Calculated properties

1. adsorbate-free wurtzite-type ZnO(10-10), surface Zn atom (bonded to 2 O, and to Cl of the adsorbate; 0.1 Å above the adsorbate-free surface's top heavy atom) beside the adsorbed product of the step TiCl3* → TiCl2* + Cl* (earlier: TiCl4 dissociates at its bond to Cl), coverage 0.75 per nm²: HSE06 ΔSCF on r2SCAN+rVV10 geometries (remark: its lab check passed, but had no case like this; its calibration, in a metal, may not carry over; the product may have lower forms) Zn 2p3/2 BE (vs. E_vac of the adsorbate-free surface, one-point calibration to experiment) 1027.75 eV
2. Li_Al at the 180° domain wall parallel to (10-10) in hexagonal wurtzite AlN, the zigzag inversion boundary IDB*, charge -2, one defect per 185 Å² of wall: r2SCAN on r2SCAN+rVV10 geometries (remark: not checked against measurements; uncorrected for its images' field, which can attract the wall) binding energy of the defect to the domain wall, positive for attraction 0.259 eV, absolute difference in defect energy between the two domains 0.000 eV
3. conversion of adsorbed H₂O to adsorbed OH plus adsorbed hydrogen on Ru(10-15) covered beforehand by 2.2 TMM per nm², 1.35 nm² cell, tmm: trimethylenemethane: harmonic transition-state theory on optB88-vdW//rev-vdW-DF2 (remark: the same calculation in rev-vdW-DF2 missed its lab check on clean surfaces' barriers; the layer has a lower arrangement that the search missed; counts from the reactant's rearranged layer; the search may have missed a lower arrangement of the layer; any barrier to entering the layer is left out) log10 γ (reaction probability per gas-phase collision with the surface, no blocking by the layer, 300 °C) -2.1
4. 4H-SiC in P63mc, interstitial Ru, net spin 1 μB at charge +1 and 0 μB at charge 0, in a metastable form at charge +1: HSE06 hybrid DFT (remark: one charge is never the lowest (negative U); such energies were too low in their lab check) vertical emission energy for radiative electron capture at charge state +1 1.16 eV, E_abs for electron photoemission to the conduction band from q = 0 (vertical) 2.06 eV, vertical emission energy for radiative hole capture at charge state 0 1.08 eV, vertical optical transition energy for hole ionization at q = +1 1.98 eV
5. wurtzite AlN with Mg on 16.7% of the cation sites and Si on 16.7% of the cation sites, (0001) film at +3% biaxial strain, one quasi-random Al32Mg8Si8N48 cell, uniform polarization reversal through the layered hexagonal structure: HSE06 on r2SCAN+rVV10 geometries computed electronic band gap (at the transition state) 4.2 eV
6. Zn on Si's site near the interface of pseudomorphic Si0.75Ge0.25 on Si(001), 2.0 Å into the Si from interface 1, at a site bonded to 4 Si: HSE06 hybrid DFT (remark: one site in one model; this method missed its lab check) Hubbard U of the defect level, U_eff, with q = -1 as the middle charge state 0.37 eV
7. amorphous GaZnO_x (Ga/Zn = 1/1), O atom (bonded to 1 Ga and 3 Zn; 3.14 Å from the defect) at an O vacancy with one H 2.2 Å away (charge -1; as H on metal; the missing O was bonded to 1 Ga and 3 Zn; the metals nearest to the vacant site are Zn at 1.5 Å, Zn at 1.9 Å, Zn at 2.1 Å, Ga at 2.3 Å and Ga at 3.4 Å): LAK on r2SCAN geometries (remark: such values missed their lab check; a learned potential made the glass; the structure isn't a minimum in HSE06; metals trap two of the electrons; the sign means little, as η is near 1) nuclear quadrupole coupling constant C_Q of ¹⁷O 2.55 MHz
8. OH,H-passivated AlN(10-10) (1 OH per outermost Al, 1 H per outermost N), recoil ejection of NH from the surface, kick along the outward normal to the group NH as a whole, which has 3 N-Al bonds to the surface and whose N lies 2.25 Å below the highest atom, 0.93 nm² cell at 0 K, one trajectory after a recoil of 10.84 eV: r2SCAN molecular dynamics surface-normal KE of NH at 95.75 fs 0.15 eV, surface-normal KE of NH at 124.25 fs 0.38 eV, surface-normal KE of NH at 145.25 fs 0.43 eV
9. H₂O* → OH* + H* on Rh(111) precovered with 1.3 hfac nm⁻², 1.57 nm² cell, hfac: hexafluoroacetylacetonate: harmonic transition-state theory on RPBE//rev-vdW-DF2 (remark: any barrier to entering the layer is left out) log10 γ (reaction probability per gas-phase collision with the surface, no blocking by the layer, 300 °C) -10.0
10. elementary step TaBr₅(ads) + Si(ads) → TaBr₄(ads) + SiBr(ads) on Si-terminated TaSi₂(10-12) at a precoverage of 11.8 Si nm⁻², 1.53 nm² cell: RPBE//rev-vdW-DF2 (remark: the surface itself rearranges) transition-state energy relative to the separately adsorbed reactants 0.40 eV
11. a-InGaZnO₄ surface at a coverage of 6.9 OH/nm², band of the antisymmetric deformation of CH3 bonded to Ga (4 modes per cell) at the reacting site before the step O-GaMe2* + H2O → O-GaMe(OH)* + CH4 (earlier: GaMe3 binds at O-H and loses Me as CH4), 1.2 nm² cell: DFT (PBEsol) (remark: not checked against measurements; one small patch, and a learned potential made the glass; noisy force constants; rough, from few k-points) integrated IR absorption intensity per cell, summed over both in-plane polarisations 12 km/mol
12. an extra Cl atom in amorphous Ti37Al27C36, mean over cells, no tunneling: r2SCAN + harmonic transition-state theory (remark: not checked against measurements; a site's energy may be too low, if the glass itself settled; a most stable site has a host atom moved to another place, and a lower one may have been missed; mostly host atoms move at a saddle, so the prefactor is poor; the glass itself settled at a site, which makes this unsure; for H in metallic glasses such barriers are mostly above the measured ones; a learned potential made the glass; may be off by several orders of magnitude) log₁₀[D(25 °C)/(m²/s)] -52.4, log₁₀[D(100 °C)/(m²/s)] -43.2, log₁₀[D(400 °C)/(m²/s)] -27.1
13. the gas-phase ligand exchange WH(O)Cl3 + AlH3 → WH2(O)Cl2 + AlH2Cl: transition-state theory with Eckart tunneling on CCSD(T)//ωB97X-D3(BJ) (ωB97X-V for some structures) (remark: not checked against measurements; overstated, as the saddle lies below the reactants; its basis overbinds saddles with such heavy atoms, so the barrier is probably too low) log10(k∞/cm³ molecule⁻¹ s⁻¹) at 100 °C -11.8, log10(k∞/cm³ molecule⁻¹ s⁻¹) at 200 °C -12.0, log10(k∞/cm³ molecule⁻¹ s⁻¹) at 300 °C -12.1, log10(k∞/cm³ molecule⁻¹ s⁻¹) at 400 °C -12.2
14. amorphous In-Ga-Zn-O (In:Ga:Zn = 2:1:1), O atom (of a hydroxyl; neighbours In at 2.12 Å (which has 6 O), In at 2.12 Å (6 O); H at 0.966 Å; 0.97 Å from the defect) at interstitial H (charge +1; as a hydroxyl; nearest metals In at 2.5 Å, In at 2.5 Å, Ga at 2.5 Å, Ga at 2.5 Å and In at 2.9 Å): HSE06 on r2SCAN geometries (remark: such values missed their lab check; a learned potential made the glass) nuclear quadrupole coupling constant C_Q of ¹⁷O -6.28 MHz, EFG asymmetry parameter η 0.15
15. amorphous GaZnO_x (Ga/Zn = 1/2), O atom (bonded to 3 Zn at 1.86 to 1.91 Å), defect-free, quenched sample 6: LAK on r2SCAN geometries (remark: such values missed their lab check; a learned potential made the glass) nuclear quadrupole coupling constant C_Q of ¹⁷O 3.69 MHz
16. missing O atom with 2 F atoms added, near the boundary of monoclinic HfO₂(001) on amorphous SiO₂, 2.5 Å into the monoclinic HfO2 from interface 1: HISS (remark: one site in one model; not checked against measurements) passivation reaction energy (negative if exothermic) exchanging atoms with F2 molecules (Fermi level at mid-gap of monoclinic HfO2) -8.34 eV, passivation reaction energy (negative if exothermic) from 2 HF, releasing H2 (Fermi level at mid-gap of monoclinic HfO2) -2.26 eV
17. perovskite SrTiO₃/CaTiO₃ (001) superlattice, 3 and 1 cation planes in turn, stress-free, space group Pmc21: DD-PBE0 on r2SCAN+rVV10 geometries (remark: not checked against measurements) computed electronic band gap 3.5 eV
18. ordered In₀.₅Al₀.₅P in P-4m2, Auᵢ defect: DD-RSH-CAM nearest-neighbour distance dNN of Au (neighbour: P), charge +1 2.36 Å, nearest-neighbour distance dNN of Au (neighbour: P), charge 0 2.30 Å, nearest-neighbour distance dNN of Au (neighbour: P), charge -1 2.30 Å
19. amorphous In-Ga-Zn-O (In:Ga:Zn = 1:1:4), O atom (bonded to 1 In and 3 Zn; 2.67 Å from the defect) (the higher in coupling of 2 such) at an O vacancy with one H 4.2 Å away (charge -1; as H on metal; the missing O was bonded to 4 Zn; the metals nearest to the vacant site are Zn at 1.5 Å, Zn at 1.7 Å, In at 2.1 Å, Zn at 2.7 Å and Zn at 3.3 Å): r2SCAN meta-GGA (remark: such values missed their lab check; a learned potential made the glass; it may ionize in a larger cell; metals trap two of the electrons, and in HSE06 such forms are almost never as stable as charge +1) nuclear quadrupole coupling constant C_Q of ¹⁷O 2.71 MHz, EFG asymmetry parameter η 0.03
20. beta-gallium oxide in C2/m, Fe_Ga–C_O pair, charge +1, spin 2, on the Ga site with 6 O at a mean 2.00 Å and the O site with 3 Ga at a mean 1.87 Å, about Cs symmetry, nucleus: O with 3 Ga at 1.83 to 2.08 Å and 1 Fe at 2.10 Å, 2.1 Å from the atom with the most spin, mean of 2 alike: r2SCAN on HSE06 geometries (remark: may be spin-contaminated; in a test radical the isotropic part was over 25% off the all-electron value) a_iso(¹⁷O) -11.1 MHz, electron–nuclear dipolar coupling constant T for ¹⁷O (A∥ = A_iso + 2T) -2.35 MHz
21. surface-hydroxylated m-HfO₂(-111) (2.3 OH_t and 2.3 OH_br per nm²), C atom (in C8H10O2Ru; bonded to 3 H and C; one of 2 alike) of the adsorbed product of the step Ru(dmbd)(CO)3 → Ru(dmbd)(CO)2* + CO (dmbd = 2,3-dimethylbutadiene), coverage 0.76 per nm²: PBEsol ΔSCF on r2SCAN+rVV10 geometries (remark: its lab check passed, but had no case like this; the product may have lower forms) C 1s BE (vs. E_vac of the adsorbate-free surface, one-point calibration to experiment) 289.72 eV
22. amorphous InZnO_x (In/Zn = 1/5), Zn atom (bonded to 4 O; 3.20 Å from the defect) at an O vacancy (charge 0; the missing O was bonded to 4 Zn; nearest metals Zn at 1.7 Å, Zn at 1.7 Å, Zn at 1.8 Å, Zn at 2.4 Å and Zn at 3.2 Å): r2SCAN meta-GGA (remark: such values missed their lab check; a learned potential made the glass) electric quadrupole interaction constant C_Q(⁶⁷Zn) 16.7 MHz, EFG asymmetry parameter η 0.67
23. diamond-cubic Ge in Fd-3m, Au on Ge's site, at the measured lattice, charge -2, spin 1/2, about Cs symmetry: DD-PBE0 on HSE06 geometries (remark: sensitive to the k-mesh) total spin-up minus spin-down population of the Au atoms 0.15 electrons, total spin-up minus spin-down population of the Ge atoms 0.85 electrons
24. GaN (gallium nitride), Mg_Ga–Li_Ga pair, in its lowest form at each charge: DD-r2SCAN (remark: the pair may not be bound; not checked against measurements) lowest principal value of the elastic dipole tensor for q = -3, EF = E_VBM (positive = expansive) 6.0 eV, intermediate principal component of the defect elastic dipole in charge state -3, Fermi energy at the valence-band maximum, positive for a defect that expands the host 6.4 eV, elastic dipole tensor, max. principal value (q = -3, EF at VBM, > 0 for expansion) 10.9 eV